According to r²SCAN, trigonal ZrFe3 [P3m1] has a net spin moment of 1.59 μB per atom.
According to r²SCAN, BaNi2Si2 [Cmcm] has a bulk modulus B of 70 GPa.